Simulation summary

r2SCAN run on Ti5CN4 (space group C2/m, #12), neutral vacant Ti site (next to 1 C and 5 N), periodic cell with 30 atoms finished: mean density of states in a window of roughly ±0.4 eV centred on E_F = 0.292 states/eV per atom